Q: What does OFR2 give for a neutral Yb-on-Cd antisite in YbCdGe in P31m (27-atom cell) (remark: doubtful)?
A: The density of states N(E) averaged over approximately E_F ± 0.4 eV is 0.115 states/eV per atom.

Q: What does HSE06 give for Ga_In in La4InTe3 in I4/mmm, No. 139 (1 of 4 replaced)?
A: The density of states N(E) averaged over approximately E_F ± 0.4 eV is 0.334 states/eV per atom.

Task: estimate the SOGGA result for S_P in Nb4InC2P in P-6m2, No. 187 (1 of 4 replaced).
Answer: density of states N(E) averaged over approximately E_F ± 0.4 eV 0.397 states/eV per atom

Task: estimate the SG4 result for Cd_Al (next to 2 Ag and 10 Al) in Ag5Al6 in C2/m, No. 12 (1 of 18 replaced).
Answer: density of states N(E) averaged over approximately E_F ± 0.4 eV 0.310 states/eV per atom